formula; space group; case; functional; result; measured
AcAlS3; C2/m; -; HISS; "theoretical widest DOS gap near the Fermi level EF 3.230 eV; theoretical HOMO-LUMO gap 3.230 eV"; -
K2CuBr3; Pnma; I substituting for Br (site 1 of 3), 1 in 24; r²SCAN; "theoretical widest DOS gap near the Fermi level EF 2.378 eV; theoretical HOMO-LUMO gap 2.378 eV"; -
CaAl4O7; C2/c; -; DD-r²SCANH; "theoretical widest DOS gap near the Fermi level EF 8.006 eV; theoretical HOMO-LUMO gap 8.006 eV"; -
MgV2O2F8; -; sheet; r²SCAN; "theoretical widest DOS gap near the Fermi level EF 3.834 eV; theoretical HOMO-LUMO gap 3.834 eV"; -
NaCaIrH6; F-43m, cubic; neutral H_i, 72-atom cell; HSE06; "theoretical widest DOS gap near the Fermi level EF 4.498 eV; theoretical HOMO-LUMO gap 0.000 eV"; -
ZnV2O4; R3m, rhombohedral; neutral v_O (site 4 of 4), 28-atom cell; HSE06; "theoretical widest DOS gap near the Fermi level EF 1.947 eV; theoretical HOMO-LUMO gap 1.947 eV; net μ_spin per cell 16 μ_B; maximum site-projected spin moment 1.940 μ_B"; -
CdO; P63mc; neutral O interstitial, 32-atom cell; HSE06; "theoretical widest DOS gap near the Fermi level EF 0.898 eV; theoretical HOMO-LUMO gap 0.898 eV"; undoped CdO (Fm-3m): optical gap = 2.1 eV (mostly optical data, may exceed electronic gap)
MgZn3STe3; Amm2, orthorhombic; Se_S, 1 in 4; HSE06; "theoretical widest DOS gap near the Fermi level EF 1.472 eV; theoretical HOMO-LUMO gap 1.472 eV"; -
tetragonal Gd2Mo3O12; -; -; HSE06; "theoretical widest DOS gap near the Fermi level EF 5.150 eV; theoretical HOMO-LUMO gap 5.150 eV; maximum site-projected spin moment 6.933 μ_B"; -
AcTlI; -; neutral Tl_I in a sheet, 24-atom cell; HISS; "theoretical widest DOS gap near the Fermi level EF 0.475 eV; theoretical HOMO-LUMO gap 0.475 eV; net μ_spin per cell 2 μ_B; maximum site-projected spin moment 0.680 μ_B"; -
mullite-type Bi2Al4O9; -; Zn_Al (6-fold site), 1 in 8; r²SCAN+D3(BJ)-ATM; "theoretical widest DOS gap near the Fermi level EF 3.138 eV; theoretical HOMO-LUMO gap 0.000 eV"; -
SiGe; P3m1, trigonal; neutral Ge_Si, 36-atom cell; MS2; "theoretical widest DOS gap near the Fermi level EF 0.755 eV; theoretical HOMO-LUMO gap 0.755 eV"; Si0.5Ge0.5 (alloy, amorphous): optical gap = 1.43 eV (film, hydrogenated a-Si,Ge:H, about 50 at.% Ge, magnetron sputtered, Tauc plot)
CdSiP2 chalcopyrite; -; -; HSE06; "theoretical widest DOS gap near the Fermi level EF 1.999 eV; theoretical HOMO-LUMO gap 1.999 eV"; band gap = 2.2 eV (chalcopyrite, 298 K)
KB3S5; P1, triclinic; Te_S (site 2 of 5), 1 in 20; HSE06; "theoretical widest DOS gap near the Fermi level EF 2.963 eV; theoretical HOMO-LUMO gap 2.963 eV"; -
RbKNaSb; P-3m1, trigonal; -; r²SCAN; "theoretical widest DOS gap near the Fermi level EF 0.781 eV; theoretical HOMO-LUMO gap 0.781 eV"; -
Cd5Zn2Se3Te4; P1, triclinic; Mg_Cd (site 5 of 5), 1 in 10; PBEsol; "theoretical widest DOS gap near the Fermi level EF 0.629 eV; theoretical HOMO-LUMO gap 0.629 eV"; -